Computed values

Calculations on AgPd2RhMg4 [R-3m] with HSE03 yield a mean density of states in a window of roughly ±0.2 eV centred on EF of 0.389 states/eV per atom. With hybrid DFT (HSE06), we obtain for PbZn3Se3Te [Pmm2] an atomic volume of 28.2 Å³ per atom. With DFT-PBEsol, we obtain for CdCa2SeO6 [Fm-3m] an atomic volume of 12.2 Å³ per atom. With hybrid DFT (HSE06), we obtain for Si5H10N2Te2 [C2/c] (external pressure of 6 GPa) a computed direct band gap of 2.732 eV and a hole conductivity effective mass (directional harmonic mean) of 0.762 mₑ.